Calculated properties

C₁₉H₁₂N₂O₂S (#2)
functional: r2SCAN with spin–orbit coupling
valence-band spin splitting: 0.00 meV
coefficient α of the SOC-induced valence-band spin splitting: 0.00 eV Å
conduction band spin-splitting energy: 0.00 meV
coefficient α of the linear-in-k spin splitting in the conduction band: 0.00 eV Å

C₁₃H₁₂AgN₃S₂ (#2)
functional: r2SCAN with spin–orbit coupling
valence-band spin splitting: 0.00 meV
coefficient α of the SOC-induced valence-band spin splitting: 0.00 eV Å
conduction band spin-splitting energy: 0.00 meV
coefficient α of the linear-in-k spin splitting in the conduction band: 0.00 eV Å

LiBr·2H₂O (#14)
functional: r2SCAN with spin–orbit coupling
valence-band spin splitting: 0.00 meV
coefficient α of the SOC-induced valence-band spin splitting: 0.00 eV Å
conduction band spin-splitting energy: 0.00 meV
coefficient α of the linear-in-k spin splitting in the conduction band: 0.00 eV Å

MgCd₂TeO₆ (#14)
functional: r2SCAN with spin–orbit coupling
valence-band spin splitting: 0.00 meV
coefficient α of the SOC-induced valence-band spin splitting: 0.00 eV Å
conduction band spin-splitting energy: 0.00 meV
coefficient α of the linear-in-k spin splitting in the conduction band: 0.00 eV Å